Calculated properties

We ran r²SCAN on the (10$\bar{1}$2) surface plane of CrLiS$_{2}$ (space group P6$_{3}$mc, hexagonal) and found that its surface formation energy is 0.8 J/m^2.
In the lab, Sr2O4 (I4/mmm) shows a density of 4.78 g/cm³. When Sr$_{2}$O$_{4}$ (space group P4$_{2}$, tetragonal) is calculated with r²SCAN, the density is 3.10 g cm⁻³ and the cohesive energy per atom is 4.24 eV per atom.
When the (311) surface plane of SnHgBaTe$_{4}$ (space group Ama2, orthorhombic) is calculated with r2SCAN+rVV10, the surface formation energy is 0.4 J/m^2.
We ran r2SCAN+rVV10 on Cr$_{2}$PtRb$_{2}$Se$_{4}$ (space group Fmmm, orthorhombic) and found that its ΔE$_{f}$ is -0.9 eV per atom.
When CuSi$_{2}$ (space group P$\bar{3}$, trigonal) is calculated with r²SCAN, the density is 3.93 g cm⁻³, the E$_{hull}$ (compound itself excluded from the hull) is 84 meV atom⁻¹, the cohesive energy per atom is 4.36 eV per atom and the total DOS at the Fermi energy is 0.14 per eV per atom.
When LaZnO2 (space group Pmm2) is calculated with r²SCAN, the volume is 15 Å³ per atom.
We ran r2SCAN+rVV10 on TaFeAs2 (space group Pnma) and found that its total magnetic moment per atom is 0.6 μ_B/atom.
We ran r²SCAN on MoTiLiS$_{4}$ (space group Imma, orthorhombic) and found that its shear modulus G is 23 GPa and its Young's modulus is 61 GPa.
We ran HSEsol on Rb$_{3}$Sb$_{2}$Br$_{9}$ (space group P$\bar{3}$m1, trigonal) and found that its total magnetic moment per atom is 0.0 μ_B/atom.
We ran r²SCAN on BaGe2 (space group P-3m1) and found that its ΔE$_{f}$ is -0.6 eV per atom.
We ran r²SCAN on Cs2Cu2TiTe4 (space group C222) and found that its shear modulus G is 16 GPa and its Young's modulus is 39 GPa.
When Ga$_{3}$Cu$_{5}$Cr$_{2}$ (space group P2$_{1}$/m, monoclinic) is calculated with r²SCAN, the total magnetic moment per atom is 0.0 μ_B/atom.
We ran r2SCAN+rVV10 on WSb$_{2}$F (space group C2/m, monoclinic) and found that its density is 8.24 g cm⁻³, its E$_{hull}$ (compound itself excluded from the hull) is 91 meV atom⁻¹, its cohesive energy per atom is 4.47 eV per atom and its total DOS at the Fermi energy is 0.42 per eV per atom.
When BaCoZnAs2 (space group Imma) is calculated with r²SCAN, the highest magnetic moment on any atom is 1.93 μ_B, the magnetisation μ$_{0M}$ is 0.00 T, the absolute value of the spin polarization at E$_{F}$ is 0.00 % and the ferromagnetic stabilization energy relative to the lowest competing magnetic order is -110 meV per magnetic atom.
We ran r²SCAN on KMnMoO4F (space group C2/c) and found that its density is 3.67 g cm⁻³, its E$_{hull}$ (compound itself excluded from the hull) is -14 meV atom⁻¹ and its cohesive energy per atom is 5.13 eV per atom.
When ZrSc$_{2}$MgO$_{6}$ (space group R3, rhombohedral) is calculated with r2SCANh, the calculated bandgap is 6.0 eV.
When Co$_{13}$Cu$_{5}$O$_{24}$ (space group I$\bar{4}$m2, tetragonal) is calculated with r2SCAN+U, the highest magnetic moment on any atom is 2.47 μ_B, the magnetisation μ$_{0M}$ is 0.00 T and the ferromagnetic stabilization energy relative to the lowest competing magnetic order is -11 meV per magnetic atom.
When Ga$_{2}$MoB (space group P$\bar{3}$m1, trigonal) is calculated with r²SCAN, the total magnetic moment per atom is 0.0 μ_B/atom.
We ran r2SCAN+rVV10 on MgSnO (space group P4/nmm) and found that its total magnetic moment per atom is 0.0 μ_B/atom.
When TiNiB$_{6}$N$_{6}$F$_{6}$ (space group P312, trigonal) is calculated with r²SCAN, the shear modulus G is 54 GPa and the Young's modulus is 132 GPa.
We ran r²SCAN on BaGeO$_{2}$ (space group P$\bar{1}$, triclinic) and found that its calculated smallest direct gap is 0.49 eV.
We ran r²SCAN on Ti$_{6}$ThN$_{2}$ (space group I4/mmm, tetragonal) and found that its total magnetic moment per atom is 0.0 μ_B/atom.
When FeBSe$_{3}$ (space group Cc, monoclinic) is calculated with r2SCAN+rVV10, the calculated smallest direct gap is 0.23 eV.
When SnTiFeO$_{6}$ (space group P2/m, monoclinic) is calculated with r2SCAN+U+rVV10, the highest magnetic moment on any atom is 3.94 μ_B, the magnetisation μ$_{0M}$ is 0.00 T and the ferromagnetic stabilization energy relative to the lowest competing magnetic order is -108 meV per magnetic atom.